Computed values

An O atom (bonded to 1 In and 2 Ga at 1.86 to 2.11 Å) in amorphous InGaZnO4 (cooled at 3 K/ps) (defect-free, quenched sample 7) was studied in r2SCAN with semicore states (remark: such values missed their lab check; a learned potential made the glass), where its quadrupole coupling C_Q of ¹⁷O equals 5.82 MHz.
Within HSE06, the germanium–vacancy complex (GeSi–VSi) in diamond cubic elemental silicon in Fd-3m, No. 227 (charge +1, spin 1/2, about Cs symmetry, nucleus: Si with 3 Si at 2.34 to 2.37 Å, 3.86 Å from the atom with the most spin, mean of 2 alike) (remark: sensitive to the k-mesh; rough, as it's sensitive to the k-mesh; the isotropic part lacks core polarization) is found to have a principal ²⁹Si hyperfine value (smallest in size) of -19.8 MHz, a principal ²⁹Si hyperfine value (middle in size) of -20.8 MHz and a principal ²⁹Si hyperfine value (largest in size) of -26.0 MHz.
The band of the antisymmetric C-H stretch of CH3 bonded to Si (2 modes per cell) at the reacting site after the step O-H* + SiMe2(NMe2)2 → O-SiMe(NMe2)2* + CH4 on alpha-cristobalite SiO2 (101) surface carrying 4.9 × 10¹⁴ single silanols/cm² (lateral cell size 1.6 nm²) was studied in rev-vdW-DF2 (remark: such values missed their lab check in r2SCAN+rVV10; the product may have lower forms), where its harmonic wavenumber (intensity-weighted mean) equals 3010 cm-1.
A surface Ru atom (bonded to 9 Ru, and to Si of the adsorbate; level with the adsorbate-free surface's top heavy atom; one of 3 alike) beside reacted SiBr4 (split into BrSi (on Ru) and 3 × Br (on Ru)) on clean Ru(0001) (adsorbed at an areal density of 0.99/nm²) was studied in r2SCAN on r2SCAN+rVV10 geometries (remark: other products may be lower), where its Bader charge of Ru (ground state) equals -0.21 e, its Bader charge of Ru (with the core hole, counting its charge) equals -0.49 e and its range of the initial-state Ru 3d5/2 shifts over the like atoms (highest less lowest) equals 0.13 eV.
[MoO2(C6H7O7)(OH)](aq) (distorted octahedral, singlet, ligand bound by 1 alcohol O and 2 carboxyl O, protonated at carboxyl O ×3; ligand, in any protonation state: citrate) was studied in ωB97M-V/SMD//B3LYP-D4 with no outer waters, where its intrinsic atomic orbital charge on Mo equals 1.86 e, its intrinsic atomic orbital charge on the citrate ligand equals -0.21 e, its intrinsic atomic orbital charge on the hydroxide ligand equals -0.40 e, its mean intrinsic atomic orbital charge per oxo ligand equals -0.62 e and its intrinsic atomic orbital charge on the most positive H equals 0.447 e.
Within LAK + Boltzmann transport with a constant mean free path, Li4Ba3Bi4 in Immm (r2SCAN structure, axes a < b < c) (remark: not checked against measurements; without dispersion, so weakly bound layers or chains may lie too far apart) is found to have a transverse orbital magnetoresistance Δρ/ρ (averaged over three axes, with field times mean free path at 100 T nm) of 5.2 %, a transverse orbital magnetoresistance Δρ/ρ (averaged over three axes, with field times mean free path at 1000 T nm) of 160 %, a longitudinal orbital magnetoresistance Δρ/ρ (averaged over three axes, with field times mean free path at 100 T nm) of 1.4 % and a longitudinal orbital magnetoresistance Δρ/ρ (averaged over three axes, with field times mean free path at 1000 T nm) of 12 %.
An unsupported (0001) film with a thickness of 0.66 nm, made of niobium disilicide in P6222, No. 180 (3 monolayers) was studied in PBEsol on rescaled r2SCAN geometries, where its density of states at the Fermi level equals 0.743 states/(eV atom).
Within RPBE//r2SCAN+rVV10, the etch step (*N)2(*NH)Si(OH) + HF(g) + H2O(g) → (*N)2SiF(OH)···*NH2 + H2O(g) (HF adding across the Si-N back bond (to *NH), with H2O as the proton's relay) on β-Si3N4(0001) slab capped with 6.0 NH2/nm² and 6.0 NH/nm² (periodic slab with a lateral area of 1.50 nm²) (remark: not checked against measurements) is found to have a co-adsorption energy of both molecules before reaction (negative if bound) of -0.66 eV, a reaction energy (from the separated reactants to the separated products) of 1.16 eV, a reaction energy (from the separated reactants to the separated products, at the best site found) of 0.99 eV and a reaction energy (from the separated reactants to the adsorbed products, before desorption) of 0.85 eV.
Within r2SCAN+rVV10 with HSE06 band edges, oxygen substituting for tellurium (OTe) in 2H-molybdenum(IV) telluride in P63/mmc, No. 194 (dopant-favourable growth limit, (Δμ_O, Δμ_Te) = (-3.14, -0.35) eV with respect to the elements) (remark: the defect may not keep this charge in a larger cell; not checked against measurements) is found to have a formation energy with Fermi level at valence band top (charge -1) of 2.53 eV.
rocksalt-structured Ga0.75Sc0.25N with substitutional Gd at a cation fraction of 4.17% (zero stress, one Ga34Sc12Gd2N48 special quasirandom structure (SQS)) was studied in r2SCAN (remark: the same calculation in r2SCAN+rVV10 missed its lab check), where its energy relative to the wurtzite phase equals 514.8 meV per formula unit.
Interstitial hydrogen (H_{i}) in wurtzite beryllium monoxide (+1 charge state, 1 × 10²⁰ defects per cm³, excluding scattering by free carriers, isotropic average) was studied in PBEsol (partly with r2SCAN force constants) + T-matrix and Boltzmann transport (remark: the same calculation in r2SCAN missed its lab check on dopants that give free carriers; the defect's scattering is probably a little low; rough, as an atom is too loosely held to be harmonic), where its lattice thermal conductivity at 300 K (with only the defect's force-constant change, as if it had no mass) equals 167 W/(m K).
Within r2SCAN, an interstitial H2 molecule in a-InGaZnO of composition In:Ga:Zn = 5:1:6 (void-adjacent site average, E_F = E_CBM, vs. H2(g)) (remark: a learned potential made the glass; not checked against measurements) is found to have a formation energy (charge 0, where H2 stays whole) of 0.16 eV.
Within rev-vdW-DF2, Cd substituting for B in free-standing single-layer h-BN (remark: such values missed their lab check) is found to have a transition level above valence band (+1/0) of -0.35 eV, a transition level relative to the vacuum level (+1/0) of -6.32 eV, a transition level above valence band (0/-1) of 1.67 eV and a transition level relative to the vacuum level (0/-1) of -4.30 eV.
Within ωB97M-V//ωB97X-D3(BJ), gaseous RhH(OAc)2 (name: bis(acetato)hydridorhodium) is found to have a change in the cation's energy on relaxing from the neutral's geometry of -0.30 eV and a change in the anion's energy on relaxing from the neutral's geometry of -1.50 eV.
An O atom (bonded to 3 In; 3.34 Å from the defect) at interstitial H (charge -1; as a hydroxyl; nearest metals Zn at 2.4 Å, In at 2.5 Å, In at 2.5 Å, In at 2.6 Å and In at 2.9 Å) in amorphous In-Ga-Zn-O (In:Ga:Zn = 2:3:1) was studied in LAK on r2SCAN geometries (remark: such values missed their lab check; a learned potential made the glass; metals trap two of the electrons, and in HSE06 such forms are almost never as stable as charge +1; includes a lasting rearrangement of the glass), where its quadrupole coupling C_Q of ¹⁷O equals -3.93 MHz.
Within ωB97M-V//ωB97X-D3(BJ), the gas-phase EI fragmentation pathway AsO2H + e⁻ → As(O)H + O⁺ + 2e⁻ (remark: not checked against measurements) is found to have a thermochemical threshold energy at 0 K of 17.24 eV.
Within HSE06, interstitial lithium (Li_{i}) in carbon in Fd-3m, No. 227 (net charge +1 e) (remark: from a small supercell, whose images affect the defect strongly) is found to have a distance from Li to C (the 4 nearest C) of 1.62 Å, a stretching force constant between Li and C (the 4 nearest C) of 16.8 eV/Å², a distance from Li to C (the 5th to 10th nearest C) of 1.82 Å and a stretching force constant between Li and C (the 5th to 10th nearest C) of 7.0 eV/Å².
the gas-phase reaction ZrCl4(NH3) → ZrCl4 + NH3 was studied in a collision-limit estimate on CCSD(T)//PBE0-D3(BJ) (remark: not checked against measurements), where its log10 of an upper bound on the high-pressure rate constant in s⁻¹ (200 °C) equals 6.7, its log10 of an upper bound on the high-pressure rate constant in s⁻¹ (300 °C) equals 8.5 and its log10 of an upper bound on the high-pressure rate constant in s⁻¹ (400 °C) equals 9.7.
Within PBEsol ΔSCF on r2SCAN+rVV10 geometries, a C atom (bonded to 3 H and C; 3.3 Å above the adsorbate-free surface's top heavy atom; one of 3 alike) of intact adsorbed Si(OEt)4 on bare RuAl(110) (coverage 1.00 per nm²) (remark: its lab check passed, but had no case like this; at best metastable, as a reacted form is lower) is found to have a core-level C 1s binding energy (from the Fermi level, calibrated to one measured line) of 284.73 eV.
Ca-Hf co-doped wurtzite GaN with 16.7% Ca and 16.7% Hf on the cation sites ((0001) film, -2% epitaxial strain, one Ga32Ca8Hf8N48 SQS supercell) was studied in r2SCAN+rVV10, where its effective coordination number of Ga equals 3.9, its mean bond length of Ga equals 1.949 Å, its effective coordination number of Ca equals 4.0, its mean bond length of Ca equals 2.269 Å, its effective coordination number of Hf equals 4.0 and its mean bond length of Hf equals 2.037 Å.
the gas-phase reaction Si(CH3)2(N(CH3)2)2 + SiH3NHSiH3 → Si(CH3)2(N(CH3)2)(N(SiH3)2) + HN(CH3)2 (second reactant: a molecular model of an imide bridge; surface modeled: silicon nitride) was studied in transition-state theory with Eckart tunneling on ωB97M-V//ωB97X-D3(BJ) (remark: not checked against measurements), where its log10 of the rate constant in cm³ molecule⁻¹ s⁻¹ (100 °C, high-pressure limit) equals -32.2, its log10 of the rate constant in cm³ molecule⁻¹ s⁻¹ (200 °C, high-pressure limit) equals -29.0, its log10 of the rate constant in cm³ molecule⁻¹ s⁻¹ (300 °C, high-pressure limit) equals -26.9 and its log10 of the rate constant in cm³ molecule⁻¹ s⁻¹ (400 °C, high-pressure limit) equals -25.3.
Interstitial tantalum (Ta_{i}) in α-gallium sesquioxide was studied in r2SCAN with HSE06 band edges + a hydrogenic model with r2SCAN's band mass (remark: a lower state may be missing; spin-orbit coupling matters here, and is left out; less sure for a partly filled d or f shell; an unsure finite-size correction; the host's gap may be too narrow), where its transition level above valence band (+3/+2) equals 4.48 eV and its transition level below conduction band (+3/+2) equals 0.16 eV.
the gas-phase dissociation SiCl3(OAc)⁺ → SiCl3 + OAc⁺ (rearranged) was studied in ωB97M-V//ωB97X-D3(BJ) (remark: not checked against measurements), where its dissociation energy at 0 K equals 2.50 eV.
Zn-Ti co-doped wurtzite GaN with 8.33% Zn and 8.33% Ti on the cation sites (stress-free, single Ga40Zn4Ti4N48 special quasirandom structure, lowest-barrier path found without constraints for polarization reversal in 48 formula units) was studied in r2SCAN+rVV10 (remark: not checked against measurements), where its switching barrier equals 104.5 meV per formula unit.
aqueous H2O2 oxidation of the Si-C bond in a Si(OSiH3)3-CH3 cluster representing low-k SiCOH (1 M etchant, +3 explicit H2O, multi-step oxidation) was studied in ωB97M-V/SMD//B3LYP-D4 (remark: this method missed its lab check; probably too high, as this functional overestimates saddles with a long O-O bond), where its electronic energy of the second transition state relative to the separated reactants (C-O forms, Si-C breaks and O-O breaks) equals 109.2 kJ/mol.
a free-standing (100) slab of polar orthorhombic (Pca21) ZrO2 with 6 cation layers (26 Å² surface cell with 1 O chemisorbed on each side in a peroxide configuration, polar along [001]) was studied in HSE06 on r2SCAN+rVV10 geometries (remark: not checked against measurements; it may have no barrier to the lower form; only metastable; the k-mesh can miss a band edge), where its ionisation energy (mean of both faces) equals 8.18 eV, its electron affinity (mean of both faces) equals 2.88 eV and its calculated band gap (counting any surface states) equals 5.30 eV.
Within HSE06 on r2SCAN geometries, an H atom (of a hydroxyl; nearest O at 0.976 and 1.86 Å; its O has Ga at 1.83 Å (which has 4 O), Ga at 2.16 Å (4 O)) at an O vacancy holding two H (charge +2; as one H on metal and a hydroxyl; the missing O was bonded to 3 Ga; nearest metals Ga at 2.0 Å, Ga at 2.2 Å, Ga at 2.6 Å, Ga at 3.2 Å and Ga at 3.4 Å) in a-In-Ga-O (cation ratio In:Ga = 1:5) (remark: such values missed their lab check, which had only other elements; a learned potential made the glass) is found to have a quadrupole coupling C_Q of ²H of 0.257 MHz and a field-gradient asymmetry η of 0.09.
Within HSE06, bismuth substituting for hafnium (BiHf) in hafnon (hafnium(IV) silicate) (remark: this method missed its lab check) is found to have a highest stable charge of 1 e and a lowest stable charge of -1 e.
Niobium substituting for silicon (NbSi) in 4H-carborundum (lattice site of multiplicity 2 and Wyckoff letter a, bonded to 4 C, bond lengths averaging 1.88 Å) was studied in r2SCAN, where its distance from the Nb atom to its nearest neighbour, C (charge 0) equals 2.04 Å, its displacement of the Nb atom from the lattice site (charge 0) equals 0.15 Å, its distance from the Nb atom to its nearest neighbour, C (charge -1) equals 2.09 Å and its displacement of the Nb atom from the lattice site (charge -1) equals 0.27 Å.
An unsupported (111) film with a thickness of 0.62 nm, made of nickel disilicide in Fm-3m, No. 225 (slab of 6 atomic layers cleaved to leave Si 0.78 Å above the underlying Ni plane on each face, upper face carrying an ordered array of 8 O adatoms per nm²) was studied in r2SCAN, where its height of O above the film's highest atom equals 1.02 Å and its shortest distance from adsorbed O to Si equals 1.59 Å.
An Al atom (bonded to O and 2 C, and to 2 Ir of the surface) of intact adsorbed AlMe2(OiPr) on clean Ir(111) (adsorbed at an areal density of 0.98/nm²) was studied in r2SCAN+rVV10 (remark: partly dissociated, with a bond stretched by over 18%), where its bond length Al-O equals 1.80 Å, its shortest bond length Al-C equals 1.95 Å, its longest bond length Al-C equals 2.32 Å, its shortest bond length Al-Ir (to the surface) equals 2.47 Å, its longest bond length Al-Ir (to the surface) equals 2.61 Å and its height above the adsorbate-free surface's top heavy atom equals 2.1 Å.
A surface O atom (bonded to 2 Hf, and to Mo of the adsorbate; 0.2 Å above the adsorbate-free surface's top heavy atom) beside intact adsorbed MoO2Cl2 on clean (-111)-oriented monoclinic HfO2 surface (adsorbed at an areal density of 0.76/nm²) was studied in PBEsol ΔSCF on r2SCAN+rVV10 geometries (remark: its lab check passed, but had no case like this), where its core-level O 1s binding energy (from the vacuum level of the adsorbate-free surface, calibrated to one measured line) equals 535.94 eV and its core-level O 1s binding-energy shift (relative to the substrate's own line) equals 0.28 eV.